Calculated properties

* elementary step *SiCl → *Cl + *Si on the Si-terminated tetragonal WSi2(112) surface: rev-vdW-DF2 length of the breaking Si-Cl bond in the transition state 2.27 Å, absolute value of the transition-state imaginary frequency, frozen slab 100 cm^-1, q_ads(TS), net Bader charge -0.24 e, zero-point energy correction to the forward activation energy -0.02 eV